First-principles data

Task: estimate the transition-state theory on rev-vdW-DF2//r2SCAN+rVV10 result for the reaction [C4H9O3P]H* + Ru(EtCp)2 → [C4H9O3P]Ru(EtCp)* + EtCpH (Ru(EtCp)2 = bis(ethylcyclopentadienyl)ruthenium) at a full inhibitor layer of butylphosphonic acid (bound by BuPO3H2 + OH* → PC4H10O3* + H2O; 4.7 per nm²), less one molecule per cell, on amorphous Ta2O5 with 4.7 OH/nm² (1.27 nm² supercell, gas pressure 10 Pa) (remark: not checked against measurements; one patch of a glass that a learned potential made; the reference layer relaxed to a lower form; the separated products may be too high; the slab has a lower form; with estimated vibrations).
Answer: k_B T² d ln k_des/dT for the gaseous product at 250 °C 1.35 eV and log10 k in s⁻¹ for the product desorption step at 250 °C 6.7